Computed values

[PBEsol] η-trimanganese dinitride(101) surface (#139), 5.4 Å thick film (remark: not the ground state; doubtful: the cells may be in different spin or electronic states, so their differences needn't come from the stated change): magnetic moment = 0.15 Bohr magnetons per atom
[r2SCAN] Rh2InSi (#123), Cd substitutional on In, substituted fraction x = 1/8: ΔE_sub = -0.17 eV
[MGGAC] Nb3AsP2(100) surface (#43), 3.6 Å thick film: electron affinity χ = 4.41 eV
[r2SCAN+D3(BJ)-ATM] SrCa2Te3 (Immm): computed min. direct gap = 2.660 eV
[r2SCAN+rVV10] ScZr2Zn6(10-10) surface (#191), 12.8 Å thick film: computed band-gap energy = 0.00 eV
[mBEEF] TiTaNbRh (P4mm), (110) surface, 9.0 Å film: electron work function = 4.25 eV
[MACE-MPA-0 (machine-learned potential)] BaEu2NiO5(100) surface (#71), 7.5 Å thick film: surface formation energy = 1.09 J/m^2
[PBEsol] LaFeO3 (Imma), S substituting for O (5-fold site), 4.17% S: density of electronic states g(E) within roughly 0.4 eV on either side of the Fermi level = 0.522 states/eV per atom, spin polarization near the Fermi level = -64.98 %, total magnetic moment per cell = 23.76 μ_B, maximum site-projected spin moment = 3.064 μ_B